DFT results

crystal & space group & system & functional & result & measured \\
\hline
PdNi3Ge2Si2 & Pm & - & PET-OMat-S (machine-learned potential) & Hill-averaged shear modulus GH 52.92 GPa; modulus of elasticity (Hill average) 141.2 GPa & - \\
V2HfCN2 & P3m1 & - & PET-OMAD-S (machine-learned potential) & ΔEf -1.14 eV per atom & - \\
Ba2O6SnZr & Fm-3m, no. 225 & +1.5% [111] uniaxial strain, lateral dimensions fixed & PBE & conduction-band effective mass 0.45 m_e & - \\
Pb6S5Se & P2/m, no. 10 & - & PBEsol & ΔEf -0.55 eV per atom & - \\
YSc2AlN4 & P1 & - & LDA & calculated band gap 0.37 eV & - \\
Ag3Au3Sn2 & P-6m2, no. 187 & using the Au3Cu3Sn2 cell parameters & PBE & mean density of states in a window of roughly ±0.2 eV centred on EF 0.253 states/eV per atom & - \\
InGaAlP3 & P3m1 & -0.75% uniaxial strain along [1-100] & GFN1-xTB (tight binding) & lowest Γ-point phonon frequency excluding acoustic modes (imaginary reported as negative) 49.69 cm⁻¹ & - \\
cubic Nb3Sn & - & 9 GPa & PBE & calculated band gap 0.00 eV & Nb3Sn (A15, Pm-3n) at ambient pressure: band gap = 0 eV (a metal, no gap) \\